Calculated properties

According to r2SCAN meta-GGA, CoPt2Cu intermetallic (No. 139) has a net magnetization of 0.66 Bohr magnetons per atom.
At the DFT (PBEsol) level, the (100) face of titanium vanadium oxide (TiVO4) (No. 51) (t_film = 7.6 Å) shows a net magnetization of 0.14 Bohr magnetons per atom.
According to rMS-RPBEl, Mg4Co intermetallic (No. 15) has a net magnetization of 0.24 Bohr magnetons per atom.
At the DFT (PBEsol) level, the (100) face of Fe3Ir intermetallic (No. 59) (t_film = 4.0 Å) shows a net magnetization of 1.85 Bohr magnetons per atom.
At the AM05 level, a slab model of the (100) surface of YMn2GeSi (ca. 8 Å thick, outermost manganese exchanged for chromium) shows a net magnetization of 0.90 Bohr magnetons per atom.
According to DFT (PBEsol), the (10-10) face of GdPt2In intermetallic (No. 194) (t_film = 7.9 Å) has a net magnetization of 1.77 Bohr magnetons per atom.
At the WC level, the (100) face of Mn3Ga2Al intermetallic (No. 65) (t_film = 7.6 Å) shows a net magnetization of 1.48 Bohr magnetons per atom.
At the r2SCAN meta-GGA level, PtCoNiCu3 intermetallic (No. 8) shows a net magnetization of 0.41 Bohr magnetons per atom.
According to HSE12s, samarium chromate(V) (No. 141) has a net magnetization of 1.00 Bohr magnetons per atom.
According to r2SCAN meta-GGA, the (110) face of HfMnIr2 intermetallic (No. 225) (t_film = 4.4 Å) has a net magnetization of 1.16 Bohr magnetons per atom.
According to BEEF-vdW, titanium vanadium oxide (Ti5V3O16) (No. 1) has a net magnetization of 0.12 Bohr magnetons per atom.
At the r2SCAN meta-GGA level, the (10-10) face of iron arsenide (Fe3As) (No. 194) (t_film = 4.3 Å) shows a net magnetization of 2.04 Bohr magnetons per atom.